Simulation summary

formula, case, theory, remark, activation energy E_a measured from the adsorbed state [eV], TS energy relative to isolated reactants [eV], "reverse activation barrier E_a,r with respect to the adsorbed products [eV]", "largest energy rise from any state to any later state along the reaction coordinate, including product desorption [eV]"
(101)-oriented alpha-cristobalite SiO2 with a silanol number of 4.9 OH/nm2 (all single silanols), "reaction Zr-O-H* + ZrCl4 → Zr-O-ZrCl3* + HCl (next cycle's ligand exchange; following O-H* + ZrCl4 → O-ZrCl3* + HCl and then O-ZrCl3* + H2O → O-ZrCl2(OH)* + HCl and then O-ZrCl2(OH)* + H2O → O-ZrCl(OH)2* + HCl and then O-ZrCl(OH)2* + H2O → O-Zr(OH)3* + HCl; the grafted Zr is bonded to one O and one OH of the surface), lateral cell size 1.63 nm²", rev-vdW-DF2//r2SCAN+rVV10, r2SCAN+rVV10 missed its lab check on barriers; a lower path may exist, 1.01, -0.66, 0.02, 1.30